DFT results

The hydrogen interstitial next to a silicon vacancy in zinc-blende Si$_{0.5}$Ge$_{0.5}$ (#216) (an ordered alloy, charge 0, spin 1/2, about Cs symmetry, nucleus: Si with 4 Ge at 2.40 Å, 6.05 Å from the atom with the most spin) was studied in HSE06 (remark: the isotropic part lacks core polarization), where its principal ²⁹Si hyperfine value (smallest in size) equals -9.26 MHz, its principal ²⁹Si hyperfine value (middle in size) equals -9.74 MHz and its principal ²⁹Si hyperfine value (largest in size) equals -15.9 MHz.
Within ωB97M-V/SMD//B3LYP-D4 with no outer waters, [TiO(H$_2$PO$_4$)$_2$(H$_2$O)$_3$] in water (distorted octahedral, singlet, ligand bound by 2 phosphoryl O, protonated at phosphoryl O ×4; ligand, in any protonation state: phosphate) is found to have a HOMO energy of -10.967 eV, a LUMO energy (may be a diffuse state) of 0.437 eV, a continuum solvation energy of -209.5 kJ/mol and a dipole moment of 12.15 D.
Within r²SCAN, Ce-doped InGaZnO$_4$ (R3m, 25% of Ga sites substituted, 3.1×10²¹ cm⁻³) (crystal with Ga and Zn in separate layers, periodic array of neutral dopants, at the undoped r2SCAN lattice, site symmetry 3m) (remark: not checked against measurements) is found to have a mean nearest-neighbor distance of Ce of 2.168 Å, a shortest nearest-neighbor distance of Ce of 2.134 Å, a longest nearest-neighbor distance of Ce of 2.223 Å, a displacement of Ce from the lattice site of 0.14 Å, a magnetic moment per dopant of 0.85 μB and a mean nearest-neighbor distance of the replaced atom in the undoped host of 1.932 Å.
the monoclinic β polymorph of Ga$_2$O$_3$ (C2/m) with Ga-site Al doping (site fraction 8.33%, dopant density 3.2×10²¹/cm³) (periodic array of neutral dopants, site beside 6 O, at the undoped r2SCAN lattice, site symmetry m) was studied in r²SCAN (remark: not checked against measurements; another form is close in energy, and other methods may prefer it), where its mean nearest-neighbor distance of Al equals 1.937 Å, its shortest nearest-neighbor distance of Al equals 1.884 Å, its longest nearest-neighbor distance of Al equals 2.007 Å, its displacement of Al from the lattice site equals 0.03 Å, its mean nearest-neighbor distance of the replaced atom in the undoped host equals 1.998 Å and its mean linear lattice strain if the cell were freed equals -0.381 %.